a-InGaZnO₄ at a low density of 4.75 g/cm³, O atom (bonded to 2 In and 1 Ga; 3.26 Å from the defect) at an O vacancy holding one H (charge -1; as H on metal; the missing O was bonded to 3 In; nearest metals In at 1.6 Å, In at 1.9 Å, In at 2.1 Å, Zn at 3.0 Å and Zn at 3.3 Å) by HSE06 on r2SCAN geometries (remark: such values missed their lab check; a learned potential made the glass; it may ionize in a larger cell; metals trap two of the electrons, and in HSE06 such forms are almost never as stable as charge +1) → ¹⁷O quadrupole coupling C_Q (eQV_zz/h) 3.12 MHz